Calculated properties

tetragonal CuCs2O2 (P4_2/mbc)
functional: r2SCAN+rVV10
magnetic moment: 0.00 μB per atom

monoclinic NbCr2O6 (C2/m)
functional: r2SCAN+U
remark: the magnetic order is undecided
magnetic moment: 0.00 μB per atom

rhombohedral NiFe3Si4 (R3)
functional: r2SCAN
magnetic moment: 0.27 μB per atom

triclinic Zn4NiCa5 (P-1)
functional: r2SCAN
magnetic moment: 0.00 μB per atom

triclinic AlLiSi2O6 (P1)
functional: PBE
magnetic moment: 0.00 μB per atom

AgCoCl3 (P3m1)
functional: r2SCAN+rVV10
remark: the magnetic order is undecided
magnetic moment: 0.60 μB per atom

orthorhombic Mn2LiKO4 (Pmn2_1)
functional: r2SCAN+U+rVV10
magnetic moment: 0.00 μB per atom

NiCr2S4 (I41/amd)
functional: r2SCAN+rVV10
magnetic moment: 0.57 μB per atom

cubic SnPtYK (F-43m)
functional: r2SCAN
magnetic moment: 0.00 μB per atom

matlockite-type europium oxide chloride
functional: PBE
magnetic moment: 2.00 μB per atom

Rb4Ra2SnAs4 (Cc)
functional: r2SCAN+rVV10
magnetic moment: 0.00 μB per atom

La2MgN (Cmcm)
functional: r2SCAN
magnetic moment: 0.00 μB per atom